harmonic transition-state theory on optB88-vdW//rev-vdW-DF2 predicts that the reaction SiCH3* → CH3* + Si* on Si-terminated hexagonal MoSi2(10-11) (remark: the same calculation in rev-vdW-DF2 missed its lab check on barriers) has a decadic logarithm of the forward rate coefficient in s⁻¹ at 200 °C of -3.4, a decadic logarithm of the forward rate coefficient in s⁻¹ at 300 °C of -0.6, a decadic logarithm of the forward rate coefficient in s⁻¹ at 400 °C of 1.3 and a log10 of the reverse reaction rate per site in s⁻¹ at unit coverages and 300 °C of 0.7.

r2SCAN meta-GGA predicts that an In atom (bonded to 6 O; 2.81 Å from the defect) at interstitial H (charge +1; as a hydroxyl; nearest metals Zn at 2.5 Å, Zn at 2.5 Å, In at 2.8 Å, Zn at 3.4 Å and In at 3.5 Å) in low-density amorphous InGaZnO4 (5.53 g/cm³) (remark: such values missed their lab check, which had only other elements; a learned potential made the glass; the sign means little, as η is near 1) has a ¹¹⁵In quadrupolar coupling constant C_Q of -241 MHz and an electric field gradient asymmetry parameter of 0.98.

optB88-vdW//rev-vdW-DF2 predicts that the dissociation of SiOC(CH3)(CHC(CH3)(O))* into acac* and Si* on Cu(111) (acac: acetylacetonate) (remark: not checked against measurements) has a reaction energy with each species adsorbed separately of 0.57 eV.

HSE06 hybrid DFT predicts that an O vacancy near the interfaces of Hf0.5Zr0.5O2 over SiO2 on Si(001) (1.7 Å into the amorphous SiO2 from interface 3, the second interface of SiO2 with Hf0.5Zr0.5O2, at a site bonded to 2 Si, Fermi level at the VBM of Si, against O2 molecules) (remark: one site in one model; not converged with the cell's size; not checked against measurements) has a formation energy, charge state +2 of 5.62 eV.

r2SCAN meta-GGA predicts that the Σ3 (55-1)/(117)[1-10] asymmetric tilt grain boundary in rock-salt TaC (remark: not checked against measurements; a lower structure may exist) has an interfacial energy of the grain boundary of 1.77 J/m2 and an excess volume per area, ΔV/A of 0.10 Å.

r²SCAN+rVV10 gives wurtzite GaN co-doped with Mg (12.5% of cation sites) and Ti (12.5% of cation sites) (fully relaxed, single Ga36Mg6Ti6N48 SQS) a mean Ga charge state from Bader partitioning, positive for electron loss of 1.66 e, a mean Ti charge state from Bader partitioning, positive for electron loss of 2.04 e, a mean Mg charge state from Bader partitioning, positive for electron loss of 1.70 e and a mean N charge state from Bader partitioning, positive for electron loss of -1.71 e.

rev-vdW-DF2 predicts that the reaction Mo(CH3NCH2)(N(CH3)2)3* → Mo(N(CH3)2)3* + CH3NCH2* on Mo(110) (remark: this method puts whole depositions too far uphill) has a reaction energy with each species adsorbed separately of -1.15 eV.

HSE06 + Boltzmann transport with a constant mean free path predicts that Li3Au (space group Fm-3m) (r2SCAN structure) (remark: not checked against measurements; the lattice has imaginary phonons at 295 K in one or more functionals) has a Δρ_⊥/ρ_0 (orbital, averaged over three axes, Bλ = 100 T·nm) of 0.85 %, a Δρ_⊥/ρ_0 (orbital, averaged over three axes, Bλ = 1000 T·nm) of 23 %, a longitudinal Lorentz-force magnetoresistance Δρ/ρ_0 (three-axis mean, B × mean free path = 100 T nm) of 0.20 % and a longitudinal Lorentz-force magnetoresistance Δρ/ρ_0 (three-axis mean, B × mean free path = 1000 T nm) of 10 %.

r²SCAN+rVV10//rev-vdW-DF2 gives the reaction RuHCl(CO)3* + H* → RuCl(CO)3* + H2* on Al-terminated RuAl(100) (remark: this method puts whole depositions too far uphill) a reaction energy with each species adsorbed separately of 0.15 eV.

ωB97X-D3(BJ) gives gaseous MoSCl3⁻ (triplet, anion of: trichlorosulfidomolybdenum) a zero-point vibrational energy (ZPVE) of 0.135 eV, a smallest harmonic wavenumber of 64 cm⁻¹ and a maximum harmonic vibrational wavenumber of 560 cm⁻¹.

HSE06 hybrid DFT predicts that Zn on La's site in hexagonal La2O3 (space group P-3m1) (net spin 3 μB at charge +2 and 2 μB at charge +1) (remark: the same atoms are lower as another defect; the spin is unsure; such values missed their lab check) has an effective harmonic phonon energy of the q = +2 potential energy curve in the +2/+1 configuration coordinate diagram of 21 meV, a Franck–Condon shift d_FC in charge state +1, from the geometry of charge state +2 of 1.12 eV, a dimensionless Huang–Rhys coupling constant S for the defect relaxing in charge state +1 from its charge +2 geometry of 39, an effective harmonic phonon energy of the q = +1 potential energy curve in the +2/+1 configuration coordinate diagram of 24 meV and an emission FWHM at 0 K for electron capture in charge state +2 of 0.46 eV.

r2SCAN meta-GGA predicts that off-center Cl on the Al site in Al3Pt2 (space group P-3m1, #164) (Al(2d) site) (remark: not checked against measurements) has a formation energy relative to the most stable Cl site in the extreme Pt-rich limit, where a native defect has zero formation energy of 0.00 eV, a formation energy relative to the most stable Cl site in the extreme Al-rich limit, where a native defect has zero formation energy of 3.77 eV and an E_f − E_f,min for Cl sites at mid-range chemical potentials of 1.61 eV.

r²SCAN+rVV10//rev-vdW-DF2 predicts that CH3CH2C(C)O(a) → CH3CHC(C)O(a) + H(a) on the Ru(10-15) facet (remark: not checked against measurements) has a reaction energy with each species adsorbed separately of -0.40 eV.

scalar-relativistic CCSD(T) gives a free pair of neutral antimony and osmium atoms (lowest-lying state found, measured from the free-atom dissociation limit) (remark: not checked against measurements) an interatomic potential energy U(r) at r = 0.45 Å of 5848.7 eV and an interatomic potential energy U(r) at r = 1 Å of 304.9 eV.

transition-state theory on r²SCAN-D4//PBE0-D3(BJ) predicts that the gas-phase reaction Fe(dmap)3 + H2O → Fe(OH)(dmap)2 + Hdmap (dmap: 1-dimethylamino-2-propoxo) (remark: not checked against measurements; the saddle lies below the separated products; the reactants first form a complex; the barrier from the reactants' complex may be much higher) has a log10 k_eff (s⁻¹) per molecule at 100 Pa co-reactant pressure and 200 °C of 2.3, a log10 k_eff (s⁻¹) per molecule at 100 Pa co-reactant pressure and 300 °C of 2.1 and a log10 k_eff (s⁻¹) per molecule at 100 Pa co-reactant pressure and 400 °C of 2.0.

HSE06 hybrid DFT gives host-network oxygen near the interface of a-InGa3Zn2O8 covered by a-HfO2 (0.9 Å into the amorphous HfO2 from interface 2, total charge +1, reaction: O-H → H on another O, sought towards the channel's middle) (remark: one path at one site in one model; not checked against measurements) an activation energy of the reverse reaction of 0.73 eV.

RPBE//rev-vdW-DF2 gives the Si3H8* → SiH3SiH2* + SiH3* step on ruthenium/silicon-terminated CsCl-type RuSi(110) (remark: the barrier may be too low, as DFT didn't follow the whole path; it probably has a faster way to split) an E_TS relative to the gas-phase reactant of -1.23 eV.

r²SCAN molecular dynamics gives one impact of a neutral 25 eV Ar atom on p(2×2) asymmetric-dimer model of clean Ge(100) (incident along the normal, on a line that passes 0.78 Å from Ge 3.0 Å below the top and 1.28 Å from Ge 4.4 Å below the top, slab at 0 K) (remark: not checked against measurements; a longer run might end differently; one trajectory, not a mean) a number of broken bonds remaining in the slab of 0.00.

r²SCAN-D4//ωB97X-D3(BJ) gives the gas-phase dissociative ionization e⁻ + ZnMe(NSi2H6) → Zn(NSi2H6) + CH3⁺ + 2 e⁻ (remark: not checked against measurements) a thermochemical threshold E_th(0 K) of 13.20 eV.

r²SCAN+rVV10//rev-vdW-DF2 gives the reaction Ir(acac)3* + O* → Ir(acac)2* + CH3C(O)2CHC(CH3)O* on Ir(111) precovered with 5.0 O per nm² (1.61 nm² cell, acac: acetylacetonate) (remark: the same calculation in rev-vdW-DF2 missed its lab check on clean surfaces' barriers; the barrier may be too low, as DFT didn't follow the whole path; the path may rise further; only an estimate, as no saddle converged) an activation energy relative to the separately adsorbed reactants of 2.90 eV.

PBEsol (partly with r²SCAN force constants) + T-matrix and Boltzmann transport gives interstitial Pt in diamond cubic Si (space group Fd-3m) (neutral, 1e20 defects/cm³) (remark: the same calculation in r2SCAN missed its lab check; from a small supercell, whose images affect the defect strongly; rough, as an atom is too loosely held to be harmonic; rough, as it relaxed to another structure than r2SCAN's; that move may be an artifact of one k-point; rough, as its distortion may be an artifact of one k-point) an average defect scattering rate of 1 THz phonons from the force-constant difference alone of 0.051 ns⁻¹, an average defect scattering rate of 1.5 THz phonons from the force-constant difference alone of 0.30 ns⁻¹, an average defect scattering rate of 2 THz phonons from the force-constant difference alone of 1.2 ns⁻¹, an average defect scattering rate of 3 THz phonons from the force-constant difference alone of 60 ns⁻¹, an average defect scattering rate of 4 THz phonons from the force-constant difference alone of 110 ns⁻¹ and an average defect scattering rate of 6 THz phonons from the force-constant difference alone of 130 ns⁻¹.

harmonic transition-state theory on rev-vdW-DF2 predicts that the reaction CHC* → C2* + H* on Rh(111) (remark: this method missed its lab check on barriers) has a decadic logarithm of the forward rate coefficient in s⁻¹ at 200 °C of 0.6, a decadic logarithm of the forward rate coefficient in s⁻¹ at 300 °C of 2.9, a decadic logarithm of the forward rate coefficient in s⁻¹ at 400 °C of 4.5 and a log10 of the reverse reaction rate per site in s⁻¹ at unit coverages and 300 °C of 6.9.

B2GP-PLYP-D3(BJ)//ωB97X-D3(BJ) predicts that the gas-phase dissociative ionization e⁻ + RuCpEt → RuEt⁺ (rearranged) + Cp + 2 e⁻ (remark: not checked against measurements) has a thermochemical threshold E_th(0 K) of 11.26 eV.

rev-vdW-DF2 gives the reaction CH2CH* → CH2* + CH* on Ni(111) (remark: not checked against measurements) a reaction energy with each species adsorbed separately of 0.02 eV.

r²SCAN + Boltzmann transport gives single Ti atom adsorbed on the bcc W(110) surface in each periodic cell (surface area per cell: 114 Å²) (remark: this method missed its lab check; a lower electronic state was found but not used) a diffusivity of surface scattering, 1 - p (0 if perfectly specular) of 0.405, a ⟨Δρ·d⟩ per surface, average over current directions, thick film of 5.89 μΩ cm nm, a thickness-normalised excess resistivity Δρ·d for one surface of a thick film, current in the [001] direction of 7.54 μΩ cm nm, a thickness-normalised excess resistivity Δρ·d for one surface of a thick film, current in the [1-10] direction of 4.24 μΩ cm nm, a diffuse-scattering cross-section of a single defect of 41.4 Å² and a ρt (defective) − ρt (clean), scaled to an areal defect density of 1 nm⁻² of 6.02 μΩ cm nm.

harmonic transition-state theory on r²SCAN+rVV10//rev-vdW-DF2 predicts that the reaction AlH(iPr-amd)* → Al(iPr-amd)* + H* on Al/Co-terminated CoAl(110) (iPr-amd: N,N'-diisopropylacetamidinate) (remark: the same calculation in rev-vdW-DF2 missed its lab check on barriers; the program warned about an electronic state; the slab's lower magnetic state isn't used) has a decadic logarithm of the forward rate coefficient in s⁻¹ at 200 °C of 13.0, a decadic logarithm of the forward rate coefficient in s⁻¹ at 300 °C of 13.1, a decadic logarithm of the forward rate coefficient in s⁻¹ at 400 °C of 13.1 and a log10 of the reverse reaction rate per site in s⁻¹ at unit coverages and 300 °C of 12.5.

RPBE//rev-vdW-DF2 gives the elementary step Mo(NH3)Br4* → Mo(NH3)Br3* + Br* on β-Mo2N(001) (Mo/N termination) (remark: this method puts whole depositions too far uphill) a reaction energy with each species adsorbed separately of -0.03 eV.

PBE0-D3(BJ)//ωB97X-D3(BJ) gives the gas-phase dissociative ionization e⁻ + AuO → Au⁺ + O + 2 e⁻ (remark: not checked against measurements; includes a large, rough spin-orbit shift) a thermochemical threshold E_th(0 K) of 11.48 eV.

transition-state theory on r²SCAN-D4//PBE0-D3(BJ) predicts that the gas-phase reaction MgEt2 + H2O → MgEt(OH) + C2H6 (remark: not checked against measurements; the reactants first form a complex; the barrier from the reactants' complex may be much higher) has a log10 k_eff (s⁻¹) per molecule at 100 Pa co-reactant pressure and 400 °C of 6.9.

rev-vdW-DF2//r²SCAN+rVV10 gives the reaction Hf(NMe2)4 → C8H23HfN4* + H* (by C-H scission; Hf(NMe2)4 = tetrakis(dimethylamido)hafnium) on clean C54-TiSi2(001) (surface cell area 1.57 nm²) (remark: not checked against measurements; the slab has a lower form) a reaction energy from the separated reactants to the adsorbed products of -2.43 eV.

ωB97X-D3(BJ) predicts that the transition state of the gas-phase reaction Si(CH3)3(N(CH3)2) + SiH(OSiH3)3 → Si(CH3)3(Si(OSiH3)3) + HN(CH3)2 (singlet path; second reactant: a molecular model of a hydride; surface modeled: silica) has a H-N distance (forming bond) of 1.04 Å and a Mayer bond order of the forming H-N bond of 0.82.

HSE06 at r²SCAN's lattice predicts that F on the O site in m-hafnium oxide (charge state -1, 3-fold coordinated O site, C1 symmetry) has an average F–Hf bond length over 2 bonds to the defect F of 2.210 Å.